{"compound": "BaAg₃Te₃", "space_group": "P6₃/m", "method": "r2SCAN+rVV10", "ħω_p [eV]": 1.87, "square root of the mean-square Fermi velocity [×10⁵ m/s]": 2.69, "product of electrical resistivity ρ and carrier mean free path λ [×10⁻¹⁶ Ω m²]": 39.6, "lowest plasma frequency ωp [eV]": 1.54, "plasma frequency along the direction where it is highest [eV]": 2.41, "product of resistivity and electron mean free path along the most favourable axis [×10⁻¹⁶ Ω m²]": 24.2}
{"compound": "LiFeBO₃", "space_group": "P1", "method": "r2SCAN+U", "⟨q_Bader⟩(Li) [e]": 0.90, "⟨q_Bader⟩(Fe) [e]": 1.47, "⟨q_Bader⟩(B) [e]": 2.41, "⟨q_Bader⟩(O) [e]": -1.59}
{"compound": "C₉H₁₀N₄O₄", "space_group": "P1̄", "method": "r2SCAN+rVV10", "electron effective mass me* along the a direction [m₀]": 1.5, "conduction-band effective mass at 20° to the b direction [m₀]": 19}
{"compound": "C₁₀H₇F₃O₃", "space_group": "P1̄", "method": "r2SCAN+rVV10", "energy above the hull (EAH) [meV atom⁻¹]": 261, "cohesive energy [eV per atom]": 5.12, "mass per unit volume [g/cc]": 1.74}